First-principles data

a-InZnO (In:Zn = 2:1), In atom (bonded to 5 O; to 6 O without the defect; 3.25 Å from the defect) at an O vacancy holding one H (charge -1; as H on metal; the missing O was bonded to 3 In; nearest metals In at 2.0 Å, In at 2.0 Å, In at 2.2 Å, In at 3.3 Å and In at 3.8 Å) | HSE06 on r²SCAN geometries (remark: such values missed their lab check, which had only other elements; a learned potential made the glass; the structure isn't a minimum in HSE06; it may ionize in a larger cell; metals trap two of the electrons, and in HSE06 such forms are almost never as stable as charge +1; includes a lasting rearrangement of the glass) | indium-115 quadrupolar coupling C_Q: -308 MHz
Si(100)-(2×1), with one Cl on each dimer atom, C atom (in CH3; bonded to 3 H, and to Si of the surface) of reacted AlMe3 (split into C2H6AlCl (with Cl from the slab, with no bond to the surface) and CH3 (on Si)), coverage 0.85 per nm² | r²SCAN ΔSCF on r²SCAN+rVV10 geometries (remark: its lab check passed, but had no case like this; other products may be lower) | EB(C 1s) (adsorbate-free surface E_vac = 0, calibrated to one experimental line): 289.40 eV
one Nb atom on free-standing pristine monolayer h-BN, where it lands | r²SCAN+rVV10 (remark: this method missed its lab check) | vertical distance from the sheet midplane: 2.37 angstrom
rock salt GaN with Er on 16.7% of the cation sites, stress-free, one quasi-random Ga40Er8N48 cell | PBEsol (remark: not checked against measurements) | unit-cell parameter a: 4.404 angstrom